{"compound": "Sr3Te4Y", "space_group": "Cmmm", "method": "r2SCAN+rVV10", "N(EF) [per eV per atom]": 0.30}
{"compound": "CoLa4Pd3", "space_group": "Pmm2", "method": "DFT-r2SCAN", "N(EF) [per eV per atom]": 0.68}
{"compound": "InTe8Ti5", "space_group": "C2/m", "method": "r2SCAN+rVV10", "N(EF) [per eV per atom]": 0.37}
{"compound": "Mg3Pt4Ta", "space_group": "P4/mmm", "method": "DFT-r2SCAN", "N(EF) [per eV per atom]": 0.35}
{"compound": "As4IrLa2Pt3", "space_group": "P-4m2", "method": "DFT-r2SCAN", "N(EF) [per eV per atom]": 0.31}
{"compound": "BCa2Pt6", "space_group": "Fm-3m", "method": "DFT-r2SCAN", "N(EF) [per eV per atom]": 0.45}
{"compound": "WNi3Rh4", "space_group": "Pmma", "method": "DFT-r2SCAN", "N(EF) [per eV per atom]": 1.03}
{"compound": "Ca2Rh3RuSi4", "space_group": "P-4m2", "method": "DFT-r2SCAN", "N(EF) [per eV per atom]": 0.33}